- the third intermediate in the aqueous cleavage of the Si-Sb bond of SiF3-SbH2 (a cluster model of antimony-doped silicon) by F⁻, 3 further explicit waters, etchant at 1 mol/L, associative path; at this point: with the bond broken and a new group on the center: B3LYP-D4/C-PCM r(Si–Sb_leaving) 6.422 Å, interatomic distance between Si and O in the new bond 1.704 Å, entering group–reaction centre–leaving group bond angle 4 degrees
- first transition state in the aqueous cleavage of the Si-Sb bond of SiF3-SbH2 (a cluster model of antimony-doped silicon) by HF, 3 further explicit waters, etchant at 1 mol/L, associative path; at this point: Si-F forms and H transfer: B3LYP-D4/C-PCM r(Si–Sb_leaving) 2.572 Å, magnitude of the unstable-mode frequency 160 cm-1, forming Si–F bond distance 2.411 Å, entering group–reaction centre–leaving group angle 78 degrees